Calculated properties

r2SCAN ΔSCF on r2SCAN+rVV10 geometries predicts that a Sn atom (bonded to 4 N) of intact adsorbed Sn(NMe2)4 on clean TiN(100) surface (coverage 0.86 per nm²) (remark: not checked against measurements; at best metastable, as a reacted form is lower) has a core-level Sn 3d5/2 binding-energy shift (relative to Sn bonded to 4 N in gaseous Sn(NMe2)4, after adding the adsorbate-free surface's work function) of -1.84 eV, an initial-state part of the Sn 3d5/2 shift (relative to Sn bonded to 4 N in gaseous Sn(NMe2)4, after adding the adsorbate-free surface's work function) of 0.83 eV and a final-state (screening) part of the Sn 3d5/2 shift (relative to Sn bonded to 4 N in gaseous Sn(NMe2)4, after adding the adsorbate-free surface's work function) of -2.67 eV.

PBEsol ΔSCF on r2SCAN+rVV10 geometries gives a Sn atom (in C4H12N2Sn; bonded to 2 N, and to 2 O of the surface) of the adsorbed product of the step O-H* + O-Sn(NMe2)3* → (O)2Sn(NMe2)2* + HNMe2 (earlier: Sn(NMe2)4 binds at O-H and loses NMe2 as HNMe2) on amorphous InGaZnO4 with 6.9 OH per nm² (coverage 0.86 per nm²) (remark: not checked against measurements; one small patch, and a learned potential made the glass; the surface is metastable, as it has a lower form; the product may have lower forms) a core-level Sn 3d5/2 binding-energy shift (relative to Sn bonded to 4 N in gaseous Sn(NMe2)4) of -0.65 eV.

r2SCAN ΔSCF on r2SCAN+rVV10 geometries gives a Sn atom (in C6H18N3Sn; bonded to 3 N) of reacted Sn(NMe2)4 (split into C6H18N3Sn (on In) and C2H6N (on P)) on bare InP(110) (coverage 0.68 per nm²) (remark: not checked against measurements; other products may be lower) a core-level Sn 3d5/2 binding-energy shift (relative to Sn bonded to 4 N in gaseous Sn(NMe2)4) of -0.93 eV, an initial-state part of the Sn 3d5/2 shift (relative to Sn bonded to 4 N in gaseous Sn(NMe2)4) of 0.33 eV and a final-state (screening) part of the Sn 3d5/2 shift (relative to Sn bonded to 4 N in gaseous Sn(NMe2)4) of -1.26 eV.